r2SCAN ΔSCF run on amorphous InGaZnO4, In atom (neighbours O at 2.03, 2.13, 2.17 and 2.21 Å; H at 1.78 Å; nearest metal Zn at 3.01 Å; 1.78 Å from the defect) at an O vacancy holding one H (charge +1; as H on metal; the missing O was bonded to 3 In; nearest metals In at 2.0 Å, In at 2.1 Å, In at 2.3 Å, Zn at 3.1 Å and In at 3.1 Å) (remark: not checked against measurements; a learned potential made the glass; without the cell's charged background, about 0.2 eV higher per unit of positive charge) finished: In 3d BE shift vs. mean In BE of the defect-free film = 0.04 eV
transition-state theory on RPBE//r2SCAN+rVV10 run on Cl/Si(110), reaction H(g) + Cl* → HCl(g) (abstraction by a radical) at a surface Si atom, 1.25 nm² cell (remark: r2SCAN+rVV10 missed its lab check on barriers; includes the strain of a crowded layer) finished: base-10 logarithm of the per-site rate (s⁻¹, per free site) of barrier crossing from the gas at 1 Torr and 400 °C = 4.0, base-10 logarithm of the per-site rate (s⁻¹, per free site) of barrier crossing from the gas at 1 Torr and 600 °C = 4.5, base-10 logarithm of the per-site rate (s⁻¹, per free site) of barrier crossing from the gas at 1 Torr and 800 °C = 4.8, base-10 logarithm of the per-site rate (s⁻¹, per free site) of barrier crossing from the gas at 1 Torr and 1000 °C = 5.0
rev-vdW-DF2 run on CN/δ-Ni₂Si(100), Ni-terminated surface (lattice constants c > a > b), 1.05 nm² cell (remark: not checked against measurements) finished: E_f/adsorbate (mean) at 6.7 per nm², gas references CH₄, NH₃ and H₂ = 2.60 eV, E_f/adsorbate (mean) at 7.6 per nm², gas references CH₄, NH₃ and H₂ = 2.63 eV
harmonic transition-state theory on optB88-vdW//rev-vdW-DF2 run on the reaction CHCHCCH* → CHCHCC* + H* on Cu(111) (remark: the same calculation in rev-vdW-DF2 missed its lab check on barriers) finished: log10 of the forward rate constant in s⁻¹ at 200 °C = 0.8, log10 of the forward rate constant in s⁻¹ at 300 °C = 3.0, log10 of the forward rate constant in s⁻¹ at 400 °C = 4.7, log10 of the reverse rate coefficient in s⁻¹ per surface site at 300 °C, for unit coverages of the reacting species = 5.0